## corundum (aluminum oxide), Ga-Y pair ($\mathrm{Ga_{Al}}$–$\mathrm{Y_{Al}}$), charge +1, spin 1/2, about C1 symmetry, nucleus: Al with 6 O at 1.83 to 1.95 Å, 1.93 Å from the atom with the most spin
r²SCAN on HSE06 geometries results
quadrupole coupling eQVzz/h of ²⁷Al: 2.78 MHz
net spin on the atom (in its Voronoi cell): -0.004 electrons

## wurtzite AlN in P63mc, Y on Al's site next to interstitial N, charge +1, spin 1, about C1 symmetry, nucleus: Al with 5 N at 1.85 to 2.30 Å, 2.3 Å from the atom with the most spin
r²SCAN on HSE06 geometries results
remark: the isotropic part lacks core polarization
isotropic ²⁷Al hyperfine coupling a: 6.46 MHz
axial ²⁷Al hyperfine coupling b (A∥ = a + 2b): 2.17 MHz